| compound | symmetry | system | lab value | theory | remark | result |
|---|---|---|---|---|---|---|
| RbCrTeO6 | P312 | - | - | PBEsol | doubtful | harmonic mean of the directional hole effective masses 2.290 m0 |
| Ti5Ni3 | P4/mmm | - | - | MEAM (force field) | - | frequency of the lowest Γ-point optical mode (negative values denote imaginary frequencies) 86.31 cm⁻¹ |
| CuAlF6 | P-3 | - | - | PBEsol | doubtful | lattice parameter along the a axis 4.894 Å; c-axis lattice parameter 12.88 Å; ρ 3.813 g/cm3; mean distance to the closest neighbouring atom 1.848 Å; minimum first-shell coordination distance d_min of Cu 1.890 Å; longest Cu bond length in the first coordination shell 1.908 Å |
| Si2HCl5 | P21/c | uniaxial strain ∥ [001]: +3.6%, transverse dimensions constant | - | PBE0 | - | theoretical band gap 6.89 eV |
| ScAlCl6 | - | sheet, +3% biaxial strain in its plane | - | HSE06 | - | theoretical band gap 5.28 eV |
| BiSF | P3m1 | - | - | LDA | - | harmonic mean of the directional hole effective masses 0.797 m0 |
| NbMoTi2O8 | C222 | -1.5% (001) biaxial strain | - | r2SCAN | - | net magnetic moment μ 0.25 μB per atom |
| NpSi | P21/m | +4.5% (100) biaxial strain | - | HSE06 | - | D(E) averaged from about 0.4 eV below to about 0.4 eV above EF 0.567 states/eV per atom; max. atomic spin moment ms 3.770 μB |
| WHfS4 | P-6m2 | - | - | rev-vdW-DF2 | - | D(E) averaged from about 0.2 eV below to about 0.2 eV above EF 0.219 states/eV per atom; Voigt–Reuss–Hill shear modulus 26.20 GPa; VRH Young's modulus 67.13 GPa; second-order elastic constant C11 175.9 GPa; second-order elastic constant C12 68.76 GPa; second-order elastic constant C13 8.78 GPa |
| Cd3PbSeTe3 | P3m1 | - | - | PBEsol | - | formation energy from the elements -0.33 eV atom⁻¹ |
| ordered MnSn0.5Ge0.5 | I4mm | +1% (001) biaxial strain | - | PBEsol | - | V/N 14.9 Å³ per atom |
| Cu3Se2 | R32 | at 8 GPa | - | r2SCAN | - | D(E) averaged from about 0.2 eV below to about 0.2 eV above EF 0.784 states/eV per atom |
| CuNi2AuIn2 | Cmmm | uniaxially strained by -3% along [001] | - | PET-OMAD-S (machine-learned potential) | doubtful: it relaxed to a cell whose proportions differ from the given one's by over 8% | V/N 16.5 Å³ per atom |
| NaFeO6I | P312 | at p = 5 GPa | - | r²SCAN+SOC | - | max. atomic spin moment ms 1.791 μB; maximum absolute m_orb over all atomic sites 0.006 μB |
| SrB6 | Pm-3m | - | - | PET-OMat-S (machine-learned potential) | - | V/N 10.5 Å³ per atom |
| Lu2ZnNi2 | Immm | uniaxially strained by -3% along [100] | - | PBEsol | - | V/N 16.6 Å³ per atom |
| Cs3LuF6 | Fm-3m | - | - | PBEsol | - | V/N 23.5 Å³ per atom |
| MoMnAs | P4/nmm | +3% uniaxial strain along [100] | - | optB86b-vdW | - | D(E) averaged from about 0.4 eV below to about 0.4 eV above EF 0.741 states/eV per atom; max. atomic spin moment ms 2.924 μB |
| Bi2Te3 | R-3m | - | band gap 0.13 eV (trigonal) | WC | - | theoretical band gap 0.00 eV |
| Mg5Zr4 | I4/mmm | (110) in-plane biaxial strain of +2%, no out-of-plane cell relaxation | - | TASK | - | D(E) averaged from about 0.2 eV below to about 0.2 eV above EF 0.513 states/eV per atom |
| NbTa3C2 | C2/m | - | - | rev-vdW-DF2 | - | V/N 13.8 Å³ per atom |
| LaFeAl2O6 | P4/mmm | - | - | AM05 | not the ground state | net magnetic moment μ 0.50 μB per atom |
| SrEu3Mg4 | P4/mmm | - | - | PBEsol+U | - | V/N 33.4 Å³ per atom |
| MgFePd6 | P4/mmm | (001) in-plane biaxial strain of +2%, no out-of-plane cell relaxation | - | r2SCAN | - | net magnetic moment μ 0.59 μB per atom |
| RbMoTeO6 | P312 | - | - | PBEsol | - | V/N 16.9 Å³ per atom |
| Pb2CdSnS4 | R-3m | - | - | SevenNet-l3i5 (machine-learned potential) | - | V/N 24.9 Å³ per atom |
| RbMg4Sb3 | P4/mmm | uniaxially strained by +0.5% along [001] | - | r2SCAN | - | V/N 31.5 Å³ per atom |
| Pd3Cu2 | R-3m | - | - | PBEsol | - | V/N 13.4 Å³ per atom |
| ordered SnS0.5Te0.5 | Amm2 | - | - | LDA | - | formation energy from the elements -0.33 eV atom⁻¹ |
| Ta5W2 | C2/m | -1% biaxial strain in the (001) plane | - | r2SCAN | - | D(E) averaged from about 0.2 eV below to about 0.2 eV above EF 0.870 states/eV per atom; ΔE vs. the undeformed cell 4.136 meV per atom; mean in-plane normal stress in the tension-positive convention -3.822 GPa |
| CoInAlSe4 | I-4 | - | - | SevenNet-0 (machine-learned potential) | - | formation energy from the elements -0.51 eV atom⁻¹ |
| K5H4Cl | R-3m | - | - | WC | - | median photon energy hν for optical transitions 6.908 eV |